With DFT-PBE, we obtain for a sheet of VSnSe4 (+2% uniaxial strain in its plane, at right angles to a shortest lattice vector, other dimensions held) an E_vac − EF of 5.43 eV.
With DFT-HSE06, we obtain for CdHgTe2 [P3m1] (at 1 GPa) a calculated bandgap energy of 0.44 eV.
Calculations on GeBiSbTe4 [P2] (-2.4% biaxial strain in the (001) plane) with DFT-PBE yield a maximum first-shell Bi–neighbour separation r_max of 3.394 angstrom and a perpendicular strain ε⊥ along the (001) normal of 2.196 %.
With SevenNet-0+D3(BJ) (machine-learned potential), we obtain for In2SeS [R3m] a lowest optical phonon frequency at Γ (imaginary shown as negative) of 33.58 cm-1.
With SevenNet-0 (machine-learned potential), we obtain for laffittite (AgHgAsS3) (-0.8% biaxial strain in the (010) plane) an elastic strain energy of 0.319 meV per atom and a mean in-plane stress σ∥ (positive = tensile) of -0.257 GPa.
Calculations on ZnSiN2 [P-6m2] with PBE+D3(BJ) yield an E_form of 0.35 eV atom⁻¹.
Calculations on V2SSe3 [P3m1] (+2% biaxial strain in the (0001) plane, other dimensions held) with DFT-PBE yield a density of states within about 0.2 eV of the Fermi energy of 0.377 states/eV per atom, a spin polarization ratio near the Fermi energy of -41.75 % and a highest spin magnetic moment among all atomic sites of 0.839 Bohr magnetons.
Calculations on NaNbO3 [R3m] with DFT-PBE yield a mass density of 4.263 g/cm³, an average nearest-neighbour interatomic distance of 2.022 angstrom, a cell length a of 5.631 angstrom, a lattice parameter c of 6.973 angstrom and a mean distance between the sodium site and the 12 closest atoms of 2.840 angstrom. Measurements on NaNbO3 (natroniobite) find a density of 4.4 g/cm³ (natural mineral).